DFT results

HSE06 hybrid DFT gives AlTiO3F (P42/m, tetragonal) a calculated least direct gap of 3.93 eV.